Crystal  Space group  Case  Functional  Remark  Result
wurtzite AlN with 16.7% Y on the cation sublattice  -  (0001) film at +2% biaxial strain, one quasi-random Al40Y8N48 cell, lowest unconstrained path found for polarization reversal in 48 formula units  HSE06 on r2SCAN+rVV10 geometries  not checked against measurements  switching barrier 56.5 meV per formula unit
4H-SiC  P63mc  P on Si's site next to interstitial O, 4H polytype, charge -1, on the Si site with 4 C at 1.88 to 1.89 Å  r2SCAN meta-GGA  such values missed their lab check  initial-state Si 2p binding-energy shift from the perfect crystal (one atom 3.9 Å from the defect's centre) -0.51 eV; initial-state C 1s binding-energy shift from the perfect crystal (one atom 4.1 Å from the defect's centre) -0.55 eV; initial-state Si 2p binding-energy shift from the perfect crystal (mean over 3 atoms 4.4 Å from the defect's centre) -0.53 eV
the reaction acac* → CH3CCHC(CH3)O* + O* on Al-terminated θ-CuAl2(001)  -  acac: acetylacetonate  r2SCAN+rVV10//rev-vdW-DF2  the same calculation in rev-vdW-DF2 missed its lab check; the surface itself rearranges  activation barrier from the adsorbed reactant 0.15 eV
monoclinic hafnium oxide  -  interstitial C atom, charge +2, C1 symmetry, local vibrational mode: the highest of 3  r2SCAN meta-GGA  its lab check passed, but had no case like this  isotope shift of the harmonic wavenumber (¹³C in place of ¹²C at the defect's C) -31.3 cm-1; isotope shift of the harmonic wavenumber (¹⁸O in place of ¹⁶O at an O 1.31 Å from the defect's C) -18.8 cm-1